Calculated properties

Within r2SCAN-D4//ωB97X-D3(BJ), the gas-phase dissociation SeH(NEtMe) → Se(NEtMe) + H (remark: not checked against measurements) is found to have a bond dissociation energy at 0 K of 2.61 eV.
Within r2SCAN-D4//ωB97X-D3(BJ), the C2HF3 + F channel of gas-phase CHF2CF2 dissociation (parent molecule: 1,1,2,2-tetrafluoroethyl radical) (remark: not checked against measurements) is found to have a bond dissociation energy at 0 K of 2.75 eV.
the gas-phase dissociation GeCl3(OMe) → GeCl3 + OCH3 was studied in ωB97M-V//ωB97X-D3(BJ) (remark: not checked against measurements), where its bond dissociation energy at 0 K equals 3.57 eV.
the CrO(NH2)2 + O channel of gas-phase CrO2(NH2)2 dissociation was studied in ωB97M-V//ωB97X-D3(BJ) (remark: not checked against measurements; unsure, as CCSD(T) disagrees; the double hybrid and the other functionals disagree; a structure keeps a stray imaginary mode), where its bond dissociation energy at 0 K equals 4.26 eV.
the gas-phase dissociation BH2(SiMe3) → BH(SiMe3) + H was studied in PBE0-D3(BJ)//ωB97X-D3(BJ) (remark: not checked against measurements), where its bond dissociation energy at 0 K equals 4.11 eV.
Within CCSD(T)//ωB97X-D3(BJ), the gas-phase dissociation GaMe3(CO) → GaMe3 + CO (remark: not checked against measurements) is found to have a bond dissociation energy at 0 K of 0.17 eV.
the dissociation of gaseous ZrCl(NH2)2 into ZrCl(NH2) and NH2 was studied in PBE0-D3(BJ)//ωB97X-D3(BJ) (remark: not checked against measurements; a ground state's spin is unsure), where its bond dissociation energy at 0 K equals 4.46 eV.
Within ωB97M-V//ωB97X-D3(BJ), the PbF2 + F channel of gas-phase PbF3 dissociation (remark: not checked against measurements) is found to have a bond dissociation energy at 0 K of 1.44 eV.
Within ωB97M-V//ωB97X-D3(BJ), the gas-phase dissociation CHFI → CHI + F (remark: not checked against measurements; a ground state's spin is unsure) is found to have a bond dissociation energy at 0 K of 4.85 eV.
Within B2GP-PLYP-D3(BJ)//ωB97X-D3(BJ), the CoBr2 + O channel of gas-phase CoOBr2 dissociation (remark: not checked against measurements) is found to have a bond dissociation energy at 0 K of 1.14 eV.
the gas-phase dissociation BMeF2 → BMeF + F was studied in PBE0-D3(BJ)//ωB97X-D3(BJ) (remark: not checked against measurements), where its bond dissociation energy at 0 K equals 7.21 eV.
the CI + H channel of gas-phase CHI dissociation was studied in PBE0-D3(BJ)//ωB97X-D3(BJ) (remark: not checked against measurements; a ground state's spin is unsure), where its bond dissociation energy at 0 K equals 3.35 eV.